First-principles data

According to r²SCAN, Cl at the Σ13 (31-40)[0001] symmetric tilt grain boundary in hcp Ru (solute on the Ru site 1.8 Å away from the interface plane, boundary area of 0.83 nm² per solute atom) (remark: this method missed its lab check; the solute relaxes over 1 Å off that site) has a solute segregation energy, referenced to a substitutional site in bulk Ru (negative values favour segregation) of -1.49 eV.